1. ZnCdMg2O4 in R-3m: v2-sregTM (remark: doubtful) hole mass (harmonic mean over directions) 1.133 m_e
2. GaCo2Sc3 in P4/mmm, ε = -3.6% along [001], all other strain components zero: WC net magnetic moment 0.12 μB/atom
3. GaAl2In2P4As in Imm2: PBEsol volume 22.7 Å³/atom
4. Ni2Co in I4/mmm, (001) in-plane biaxial strain of -0.5%: EAM (force field) lowest optical phonon at the zone centre (negative if imaginary) 140.8 cm⁻¹